Computed values

Crystal & System & Theory & Energy relative to the unstrained cell [meV/atom] & Mean in-plane stress, positive in tension [GPa] \\
\hline
zinc blende BP & (001)-plane biaxial strain: +2.25% & GGA-PBE & 13.54 & 7.916 \\